Within rev-vdW-DF2, InMe3 adsorbed on bare cubic TaN(100), distorted (molecularly adsorbed at 0.65 per nm²) (remark: the same calculation in r2SCAN+rVV10 missed its lab check; the thin slab distorts; the surface is metastable, as it has a lower form; at best metastable, as a reacted form is lower in r2SCAN+rVV10) is found to have an adsorption energy, negative when adsorption is favourable of -1.24 eV.
An O atom (bonded to 4 In; to 4 In and 1 Zn without the defect; 3.54 Å from the defect) at interstitial H (charge -1; as a hydroxyl; nearest metals Ga at 2.3 Å, Ga at 2.5 Å, In at 2.7 Å, In at 2.9 Å and Ga at 2.9 Å) in a-InGaZnO4 obtained at a quenching rate of 3 K ps⁻¹ was studied in r2SCAN meta-GGA (remark: such values missed their lab check; a learned potential made the glass; it may ionize in a larger cell; metals trap two of the electrons, and in HSE06 such forms are almost never as stable as charge +1; includes a lasting rearrangement of the glass), where its ¹⁷O C_Q equals -1.33 MHz and its η (EFG) equals 0.57.
Ga5Ca3 in Cmcm (crystal structure from r²SCAN, cell edges a, b, c in order of increasing length) was studied in r2SCAN with spin–orbit coupling, where its ballistic conductance per unit area across the (111) plane equals 0.308 ×10¹⁵ S/m².
the reaction Mo((CH3)3CN)2Cl2* → Mo(CH3C(CH2)(CH3)N)((CH3)3CN)Cl2* + H* on Mo(110) was studied in r2SCAN+rVV10//rev-vdW-DF2 (remark: this method puts whole depositions too far uphill), where its ΔEr (each adsorbed species calculated separately) equals -0.90 eV.
As_O in baddeleyite-type HfO2 (Wyckoff position 4e, coordinated by 3 Hf and 1 O at an average distance of 2.19 Å) was studied in r2SCAN with HSE06 band edges (remark: an unsure finite-size correction; the host's gap may be too narrow; this method missed its lab check), where its (+3/+5) level relative to the valence band maximum equals 1.84 eV and its (+3/+5) level's depth below the conduction band minimum equals 3.85 eV.
Within transition-state theory on rev-vdW-DF2//r2SCAN+rVV10, the reaction MoOCl4 → MoOCl3* + Cl* at a full inhibitor layer of acetic acid (bound by AcOH → C2H3O2* + ½ H2; 7.4 per nm²) on clean W(110) (1.48 nm² slab cell, gas phase at 10 Pa) (remark: not checked against measurements; each molecule is taken to wait as the bound ion; from a constrained structure, not a true saddle; the adsorbed precursor is ionized, so this holds only at about one per cell; the inhibitors move aside, over an unknown barrier; the top may be a constrained point on the way into the layer; with estimated vibrations) is found to have an Arrhenius activation energy for reaction from the adsorbed state (400 °C) of 2.79 eV, a log k (base 10, k in s⁻¹) for the surface reaction from the adsorbed state at 400 °C of -9.1 and a log10 of the site-normalised forward rate (s⁻¹) at 400 °C, reverse step neglected of -9.2.
tetragonal (P42/nmc) Hf0.5Zr0.5O2 with Yb on 12.5% of the cation sites and compensating vacancies on 3.12% of the O sites (stress-free, one quasi-random Hf14Zr14Yb4O62 cell) was studied in r2SCAN+rVV10 (remark: not checked against measurements; the tetragonal cell is distorted, and is tetragonal only on average), where its polycrystalline bulk modulus in the Hill approximation equals 203 GPa and its isotropic aggregate shear modulus, (GV + GR)/2 equals 79 GPa.
Within rev-vdW-DF2, SiCl3CH3* → SiCl2CH3* + Cl* on the Si-terminated TaSi2(10-12) surface (remark: not checked against measurements) is found to have a ΔEr (each adsorbed species calculated separately) of -0.80 eV.
Within HISS, Pt_Si in alpha-quartz SiO2 (spin magnetic moments of 1 and 0 μB in charge states -1 and -2, respectively, metastable in charge state -2) (remark: this method missed its lab check) is found to have a (-2/-1) level relative to the valence band maximum of 6.16 eV and a (-2/-1) level's depth below the conduction band minimum of 2.81 eV.
Within LAK on r2SCAN geometries, a Ga atom (neighbours O at 1.85, 1.89, 2.06 and 2.08 Å; H at 1.69 Å; nearest metal Zn at 2.88 Å; 1.69 Å from the defect) at an O vacancy holding one H (charge 0; as H on metal; the missing O was bonded to 2 In, 1 Ga and 1 Zn; nearest metals In at 1.7 Å, Zn at 1.9 Å, Ga at 2.5 Å, In at 2.7 Å and Zn at 3.9 Å) in amorphous InGaZnO_x (In/Ga/Zn molar ratio 1/2/1) (remark: not checked against measurements; a learned potential made the glass; the isotropic part lacks core polarization; this form is never the stable one in HSE06) is found to have an a_iso for ⁶⁹Ga of 488 MHz, a smallest-magnitude principal value of the ⁶⁹Ga hyperfine tensor of 465 MHz, an intermediate-magnitude principal value of the ⁶⁹Ga hyperfine tensor of 468 MHz and a largest-magnitude ⁶⁹Ga A-tensor principal component of 530 MHz.
Within HSE06 hybrid DFT, N_C–H_i in 4H-SiC (at the k site of C, total magnetic moment 1 μ_B for q = +1 and 0 μ_B for q = 0) (remark: one charge is never the lowest (negative U); such values missed their lab check) is found to have a photoluminescence linewidth at 0 K for recombination of a conduction-band electron with the defect in charge state +1 of 0.59 eV.
CO elimination from gaseous MnH(CO)2⁺ yielding MnH(CO)⁺ was studied in ωB97M-V//ωB97X-D3(BJ) (remark: not checked against measurements), where its energy change on dissociation at 0 K equals 0.71 eV.
Within ωB97X-D3(BJ), the first-order saddle point on the gas-phase addition pathway from MoO2Br2 + H2 to Mo(OH)2Br2 (on the singlet surface) is found to have an imaginary-mode wavenumber (magnitude) of 2049 cm-1, a Mo···H separation in the additional bonding contact between the reactants of 2.39 Å, an order of the additional molybdenum-hydrogen bond between the two reacting species from Mayer analysis of 0.18 and a Hirshfeld partial charge summed over the first reactant's atoms of -0.10 e.
Bis(dimethylamino)dimethylsilane adsorbed on β-Si3N4(0001) with 6.0 × 10¹⁴ cm⁻² OH and 6.0 × 10¹⁴ cm⁻² NH (simulation cell cross-section 1.50 nm²) was studied in r2SCAN+rVV10 (remark: the slab has a lower form), where its shortest adsorbate–surface N–H distance (N of the adsorbate, H of the surface) equals 1.51 Å, its maximum fractional increase in the molecule's Si-N bond length upon adsorption equals 4 % and its net charge of the adsorbed molecule by Bader charge analysis equals 0.13 e.
Within scalar-relativistic LDA, an isolated neutral B–Al atom pair (spin treatment: unrestricted, state: lowest found) (remark: unlike r2SCAN's) is found to have a 2M_S at R = 0.7 Å of 0.00, a 2M_S at R = 0.8 Å of 0.00, a 2M_S at R = 0.9 Å of 0.00 and a 2M_S at R = 1 Å of 0.00.
The band of the symmetric Ge-B stretch of BH2 bonded to two Ge (one mode per cell) at the reacting site after the step B2H6(g) → BH3* + BH3(g) (at the two atoms of one dimer (bare Ge and bare Ge)) on otherwise H-covered Si(001)-2×1, with its top layer of Ge (supercell cross-section 2.4 nm²) was studied in r2SCAN+rVV10 (remark: the product may have lower forms), where its ⟨d⟩ of the stretching bonds equals 2.161 Å, its k∥ (Cartesian, interatomic, along the bond) equals 5.8 eV/Å² and its share of the assigned vibration in the band equals 79 %.